Calculated properties

rev-vdW-DF2//r²SCAN+rVV10 predicts that the TiI4/monoclinic ZrO2(-111) adsorption system, bare surface (adsorbed as the whole molecule, 0.75 per square nanometre) (remark: not checked against measurements; at best metastable, as a reacted form is lower in r2SCAN+rVV10) has an adsorption energy (negative if bound) of -2.70 eV.

RPBE-D3//r²SCAN+rVV10 predicts that iPrOH adsorbed on bare bixbyite In2O3(111) (coverage 0.56 per nm², intact) has an adsorption energy (negative if bound) of -1.00 eV.

r²SCAN+rVV10//rev-vdW-DF2 gives CH3C(CH2)OH adsorbed on the Ir(100) surface (remark: the same calculation in rev-vdW-DF2 missed its lab check) an adsorption energy E_ads (negative = bound) of -2.15 eV and a formation energy taking CH4(g), H2O(g) and H2(g) as reference states of 1.58 eV.

rev-vdW-DF2//r²SCAN+rVV10 gives atomic N adsorbed on amorphous Si3N4 with 4.3 F and 4.3 NH per nm² (surface concentration 0.86E14 cm-2) (remark: not checked against measurements; one small patch, and a learned potential made the glass; the surface is metastable, as it has a lower form; a bond of the surface opens) an adsorption energy (negative if bound) of -3.21 eV and an adsorption energy relative to ½ N2 of 1.95 eV.

ωB97M-V//r²SCAN+rVV10 gives EtOH adsorbed on hydroxylated tetragonal SrTiO3(001), SrO-ended, with 3.3 OH that bridge two Sr and 3.3 lattice OH per nm² (adsorbed as the whole molecule, 0.83 per square nanometre) (remark: not checked against measurements; the real surface's reconstruction is left out; the surface is metastable, as it has a lower form; at best metastable, as a reacted form is lower in r2SCAN+rVV10) an adsorption energy (negative if bound) of -1.12 eV.

r²SCAN+rVV10//rev-vdW-DF2 predicts that adsorbed SiH2I2 on NiSi(111) (mixed Ni/Si termination, Cl precoverage 6.9 nm⁻²) (slab cell with a surface area of 1.16 nm²) (remark: the same calculation in rev-vdW-DF2 missed its lab check on clean surfaces; it may split as it lands) has an adsorption energy E_ads (negative = bound) of -0.49 eV.

RPBE//rev-vdW-DF2 gives CH3 adsorbed on Al/Co-terminated CoAl(110) precovered with 4.4 AlCl per nm² (0.91 nm² cell) (remark: the same calculation in rev-vdW-DF2 missed its lab check on clean surfaces) an adsorption energy E_ads (negative = bound) of -1.62 eV and an adsorption energy relative to that on the clean surface (positive = destabilized) of 0.07 eV.

rev-vdW-DF2//r²SCAN+rVV10 gives RuO4 adsorbed on a free monolayer of WS2 (coverage 0.72 per nm², intact) (remark: not checked against measurements) an adsorption energy (negative if bound) of -0.34 eV.

ωB97M-V//r²SCAN+rVV10 gives atomic N adsorbed on GaN(10-10), with one F on each top Ga and one H on each top N (surface concentration 1.01E14 cm-2) (remark: not checked against measurements; at best metastable, as a reacted form is lower in r2SCAN+rVV10; a bond of the surface opens) an adsorption energy (negative if bound) of -0.84 eV and an adsorption energy relative to ½ N2 of 4.17 eV.

RPBE//rev-vdW-DF2 gives CH3CH(CH3)NH2 adsorbed on Al/Cu-terminated η2-CuAl(001) (axes b < c < a) (remark: the same calculation in rev-vdW-DF2 missed its lab check) an adsorption energy E_ads (negative = bound) of -0.70 eV and a formation energy taking CH4(g), NH3(g) and H2(g) as reference states of 1.86 eV.

rev-vdW-DF2//r²SCAN+rVV10 gives SiH3(NiPr2) on chlorine-terminated monoclinic HfO2(-111) with terminal and bridging Cl densities of 2.3 and 6.9 per nm² (adsorbed as the whole molecule, 0.76 per square nanometre) (remark: not checked against measurements) an adsorption energy (negative if bound) of -0.46 eV.

r²SCAN+rVV10//rev-vdW-DF2 gives Ti(CH3CH(CH3)O)4 adsorbed on Si/Ti-terminated C54-TiSi2(131) (axes a < b < c) (remark: the same calculation in rev-vdW-DF2 missed its lab check) an adsorption energy E_ads (negative = bound) of -4.00 eV and a ΔE_form (ref. Ti(s), CH4(g), H2O(g), H2(g)) of 1.08 eV.

HSE06-D3//r²SCAN+rVV10 gives dicobalt hexacarbonyl tert-butylacetylene adsorbed on Si(100)-(2×1), with one F on each dimer atom (coverage 0.42 per nm², intact) (remark: not checked against measurements) an adsorption energy (negative if bound) of -0.78 eV.

r²SCAN+rVV10 predicts that ZnEt2 adsorbed on TiN(111), with a full layer of F in the places of the next N (adsorbed as the whole molecule, 1.08 per square nanometre) (remark: not checked against measurements; an idealized termination) has an adsorption energy (negative if bound) of -0.47 eV.

r²SCAN+rVV10//rev-vdW-DF2 predicts that (CH3)2NNH2 adsorbed on Mo(110) precovered with 4.5 N(CH3)2 per nm² (1.12 nm² cell) (remark: the same calculation in rev-vdW-DF2 missed its lab check on clean surfaces; the layer rearranges into a higher form than its reference, and a lower one may exist) has an adsorption energy E_ads (negative = bound) of -0.59 eV and an adsorption energy relative to that on the clean surface (positive = destabilized) of 1.39 eV.

r²SCAN+rVV10//rev-vdW-DF2 predicts that SiH3CH3 adsorbed on Si-terminated Mo3Si(110) precovered with 11.1 C per nm² (1.35 nm² cell) (remark: the same calculation in rev-vdW-DF2 missed its lab check on clean surfaces; the surface itself rearranges; the layer rearranges into a lower form than its reference; an adsorbed state may be short-lived; it may split as it lands; the layer has a lower arrangement that the search missed; may include a further rebuilding of the surface) has an adsorption energy E_ads (negative = bound) of -0.45 eV.